DFT results

## free-standing (100) slab of polar orthorhombic (Pca21) Hf0.5Zr0.5O2 with 6 cation layers, c-axis polar, Hf and Zr planes alternating, (1×2) cell, no adsorbates, 2 Lu substituted for Hf and 1 O vacancy in each 51 Å² cell, dopants in the first cation layer at the face of lower vacuum level before doping
one-shot HSE06 on r2SCAN+rVV10 orbitals and geometries results
remark: not checked against measurements; the doped film is only metastable
E_sol(Lu), bixbyite Lu2O3 consumed, monoclinic HfO2 released: 0.232 eV per Lu

## free-standing (100) slab of polar orthorhombic (Pca21) HfO2 with 6 cation layers, lutetium substituted for hafnium in the second cation layer, 2 Lu and 1 oxygen vacancy per 51 Å² (1×2) cell, bare surfaces, polar axis along c
r2SCAN+rVV10 results
remark: not checked against measurements
E_sol(Lu), bixbyite Lu2O3 consumed, monoclinic HfO2 released: 0.470 eV per Lu
doping-induced change in the vacuum level difference (dopant-side surface minus opposite surface): -0.41 eV

## a free-standing (0001) film of 7 cation layers cut from wurtzite (P63mc) AlN, 2×2 cell, with 3 × (OH⁻ added on the positive face and H⁺ added on the negative face), doped with 1 Lu for Al per 33 Å² cell, dopants in the outermost cation layer at the polarization's negative face
PBEsol on r2SCAN+rVV10 geometries results
remark: not checked against measurements
solution energy (taking up rock-salt LuN and giving off wurtzite AlN): 2.105 eV per Lu